DFT results

Crystal & Space group & System & Method & Calculated band gap [eV] \\
\hline
SrPdSb & I4$_1$md & - & DFT-PBEsol & 0.00 \\
BiSb$_3$Se$_4$Cl$_4$ & Cm & - & HSE06+D3(BJ) & 1.59 \\
Pt$_5$Zn$_4$Ga & P4/mmm & - & MGGAC & 0.00 \\
Ge$_2$PtSe$_2$Te$_2$ & C2/m & nanosheet, 3-layer & r²SCAN+rVV10 & 0.46 \\
BaPtNiAl$_5$ & Imm2 & (010) slab, slab thickness = 14.4 Å & DFT (r2SCAN) & 0.00 \\
Hf$_6$Co$_4$Si$_3$Ge$_3$ & Amm2 & - & hybrid DFT (HSE06) & 0.00 \\
Ba$_6$Au$_3$Sb$_2$As & Immm & - & PBE0-1/3 & 1.82 \\
LuIrAl & P$\bar{6}$2m & (10$\bar{1}$0) slab, slab thickness = 17.9 Å & DFT-PBEsol & 0.00 \\
Mg$_4$La$_2$NiAu & Amm2 & - & hybrid DFT (HSE06) & 0.00 \\
Zn2HgS3 & P1 & - & rVV10 & 0.71 \\
Ba2SrAl2As4 & C2/m & - & hybrid DFT (HSE06) & 0.80 \\
Au3Ag4Sn2 & C2/m & - & hybrid DFT (HSE06) & 0.00 \\